Simulation summary

cubic barium stannate
functional: derived from r²SCAN, and from the RPA on the lowest face (on RPBE's orbitals, with r²SCAN's relaxation)
Griffith toughness by the RPA: 0.826 MPa √m